With hybrid DFT (HSE06), we obtain for Sn$_3$Bi$_2$As$_6$ (R3m) (remark: doubtful: it includes the strain energy of another functional's geometry) a formation energy of 0.0 eV/atom.

With optB88-vdW, we obtain for PdAuSc (P4/mmm) a formation energy of -0.9 eV/atom.